HfNi2Sn (Fm-3m), on the lattice of TiNi2Sn by GGA-PBEsol → mean distance to the closest neighbouring atom 2.615 Å, ⟨d$_{NN}$⟩ (Hf site, 8-fold coordination) 2.615 Å
AgAl$_{3}$ intermetallic (P6$_{3}$/mmc), on the lattice of IrAl3 by r²SCAN → mean distance to the closest neighbouring atom 2.501 Å, ⟨d$_{NN}$⟩ (Ag site, 11-fold coordination) 2.663 Å
ordered Ga$_{0.5}$Sc$_{0.5}$N (P3m1), on the lattice of GaAlN2 by GGA-PBEsol → mean distance to the closest neighbouring atom 1.900 Å, ⟨d$_{NN}$⟩ (Sc site, 4-fold coordination) 1.960 Å
Ga-I, +3.6% shear strain between [010] and [001] by GGA-PBEsol → mean distance to the closest neighbouring atom 2.484 Å, shortest Ga nearest-neighbour distance 2.471 Å, maximum first-shell bond length around gallium 2.780 Å
GaIn$_{2}$ intermetallic (Fm-3m), on the lattice of PtIn2 by GGA-PBEsol → mean distance to the closest neighbouring atom 2.760 Å, ⟨d$_{NN}$⟩ (Ga site, 8-fold coordination) 2.760 Å
titanium nitride TiN (Fm-3m), on the lattice of HfN by GGA-PBEsol → mean distance to the closest neighbouring atom 2.245 Å, ⟨d$_{NN}$⟩ (Ti site, 6-fold coordination) 2.245 Å
hexagonal close-packed Y, +1.5% biaxial strain in the (11-20) plane, other dimensions held by GGA-PBEsol → mean distance to the closest neighbouring atom 3.528 Å, shortest Y nearest-neighbour distance 3.528 Å, maximum first-shell bond length around yttrium 3.638 Å
fcc Ir, +5.4% shear strain between [001] and [110] by GGA-PBEsol → mean distance to the closest neighbouring atom 2.657 Å, shortest Ir nearest-neighbour distance 2.657 Å, maximum first-shell bond length around iridium 2.760 Å
NaCl-type HfC, +4.5% shear strain between [001] and [110] by GGA-PBEsol → mean distance to the closest neighbouring atom 2.304 Å, shortest Hf nearest-neighbour distance 2.304 Å, maximum first-shell bond length around hafnium 2.304 Å
zinc sulfide ZnS (F-43m), on the lattice of ZnSe by GGA-PBEsol → mean distance to the closest neighbouring atom 2.443 Å, ⟨d$_{NN}$⟩ (S site, 4-fold coordination) 2.443 Å
ZrGa2Al (Fm-3m), on the lattice of ZrCu2Al by GGA-PBEsol → mean distance to the closest neighbouring atom 2.672 Å, ⟨d$_{NN}$⟩ (Ga site, 8-fold coordination) 2.672 Å
CuAu-ordered Ga2PAs (P-4m2), -3% biaxial strain in the (001) plane, other dimensions held by GGA-PBEsol → mean distance to the closest neighbouring atom 2.339 Å, shortest As nearest-neighbour distance 2.385 Å, maximum first-shell bond length around arsenic 2.385 Å
barium mercury oxide BaHgO$_{2}$ (R-3m), -1.5% biaxial strain in the (0001) plane, other dimensions held by r²SCAN → mean distance to the closest neighbouring atom 2.150 Å, shortest O nearest-neighbour distance 1.977 Å, maximum first-shell bond length around oxygen 1.977 Å
Al$_{3}$BN$_{2}$P$_{2}$ (P-4m2), +2.4% uniaxial strain along [001], other dimensions held by r²SCAN → mean distance to the closest neighbouring atom 1.971 Å, shortest N nearest-neighbour distance 1.946 Å, maximum first-shell bond length around nitrogen 1.962 Å
fluorite-type PtSn$_{2}$ (Fm-3m), +3% uniaxial strain along [111], other dimensions held by GGA-PBEsol → mean distance to the closest neighbouring atom 2.811 Å, shortest Pt nearest-neighbour distance 2.811 Å, maximum first-shell bond length around platinum 2.864 Å
CrB-type NbB (Cmcm), +1.12% shear strain between [010] and [001] by GGA-PBEsol → mean distance to the closest neighbouring atom 2.129 Å, shortest B nearest-neighbour distance 1.866 Å, maximum first-shell bond length around boron 1.888 Å
TiOs (Pm-3m), on the lattice of HfOs by GGA-PBEsol → mean distance to the closest neighbouring atom 2.788 Å, ⟨d$_{NN}$⟩ (Ti site, 8-fold coordination) 2.788 Å
fluorite-type PtAl2 (Fm-3m), +2.4% biaxial strain in the (110) plane, other dimensions held by GGA-PBEsol → mean distance to the closest neighbouring atom 2.586 Å, shortest Pt nearest-neighbour distance 2.586 Å, maximum first-shell bond length around platinum 2.603 Å
ruthenium tungsten molybdenum carbide RuW$_{2}$MoC$_{4}$ (Pmm2), on the lattice of TaW2MoC4 by GGA-PBEsol → mean distance to the closest neighbouring atom 2.192 Å, ⟨d$_{NN}$⟩ (Ru site, 6-fold coordination) 2.217 Å
vanadium antimonide V$_{3}$Sb (Pm-3n), on the lattice of Nb3Sb by GGA-PBEsol → mean distance to the closest neighbouring atom 2.695 Å, ⟨d$_{NN}$⟩ (V site, 14-fold coordination) 3.042 Å
LaIn intermetallic (Pm-3m), on the lattice of YIn by GGA-PBEsol → mean distance to the closest neighbouring atom 3.209 Å, ⟨d$_{NN}$⟩ (La site, 8-fold coordination) 3.209 Å
LaAlGe (I41md), +3.6% biaxial strain in the (001) plane, other dimensions held by GGA-PBEsol → mean distance to the closest neighbouring atom 2.754 Å, shortest Al nearest-neighbour distance 2.484 Å, maximum first-shell bond length around aluminum 2.535 Å
WTaAl$_{2}$ intermetallic (P4/mmm), on the lattice of TiTaAl2 by GGA-PBEsol → mean distance to the closest neighbouring atom 2.804 Å, ⟨d$_{NN}$⟩ (W site, 12-fold coordination) 2.812 Å
berndtite (SnS$_{2}$) (P-3m1), +2% biaxial strain in the (0001) plane, other dimensions held by PBE+D3(BJ) → mean distance to the closest neighbouring atom 2.605 Å, shortest Sn nearest-neighbour distance 2.605 Å, maximum first-shell bond length around tin 2.605 Å
hcp Hf (P6$_{3}$/mmc), +3% shear strain between [0001] and [11-20] by GGA-PBEsol → mean distance to the closest neighbouring atom 3.056 Å, shortest Hf nearest-neighbour distance 3.056 Å, maximum first-shell bond length around hafnium 3.160 Å
CaPd2Si2 (I4/mmm), on the lattice of SrPd2Si2 by GGA-PBEsol → mean distance to the closest neighbouring atom 2.631 Å, ⟨d$_{NN}$⟩ (Ca site, 16-fold coordination) 3.269 Å
hcp Os, +0.75% shear strain between [0001] and [1-100] by GGA-PBEsol → mean distance to the closest neighbouring atom 2.660 Å, shortest Os nearest-neighbour distance 2.660 Å, maximum first-shell bond length around osmium 2.728 Å
TlPd$_{3}$ intermetallic (I4/mmm), on the lattice of NbPd3 by GGA-PBEsol → mean distance to the closest neighbouring atom 2.741 Å, ⟨d$_{NN}$⟩ (Tl site, 12-fold coordination) 2.765 Å
ordered Mg$_{0.5}$Zn$_{0.5}$Se (R-3m), -3.6% uniaxial strain along [0001], other dimensions held by GGA-PBEsol → mean distance to the closest neighbouring atom 2.635 Å, shortest Mg nearest-neighbour distance 2.684 Å, maximum first-shell bond length around magnesium 2.684 Å
Ru$_{3}$Pt intermetallic (P-6m2), on the lattice of Ru3Cu by GGA-PBEsol → mean distance to the closest neighbouring atom 2.575 Å, ⟨d$_{NN}$⟩ (Pt site, 12-fold coordination) 2.678 Å
tantalum hafnium carbide Ta$_{2}$HfC$_{3}$ (I4/mmm), on the lattice of Ta2NbC3 by GGA-PBEsol → mean distance to the closest neighbouring atom 2.208 Å, ⟨d$_{NN}$⟩ (Hf site, 6-fold coordination) 2.231 Å
NbZrRuC (P-6m2), on the lattice of NbMoRuC by r²SCAN → mean distance to the closest neighbouring atom 2.299 Å, ⟨d$_{NN}$⟩ (Zr site, 3-fold coordination) 2.232 Å